First-principles data

| formula | space group | case | method | cell volume per atom [Å³/atom] |
|---|---|---|---|---|
| BrMoP | P$\bar{6}$m2 | at 6 GPa | DFT-LDA | 16.5 |